r²SCAN+D3(BJ) predicts that C18H10Cl2O2S2 (space group P-1) (remark: doubtful) has an electron effective mass m* of 5.50 m0.